DFT results

DFT (r2SCAN) predicts that InBa$_3$As$_3$ (Pnma, orthorhombic) has a bulk modulus of 33 GPa.
DFT (r2SCAN) gives ordered CoSe$_{0.375}$S$_{1.625}$ (P1, triclinic) a bulk modulus of 111 GPa.